TPSS run on Pb₅CdS₅Se [P3m1], +2% uniaxial strain along [0001], other dimensions held finished: calculated Eg = 0.66 eV
HSE06 run on InGa2AlSb4 [I-4], +2% uniaxial strain along [110] finished: calculated Eg = 0.85 eV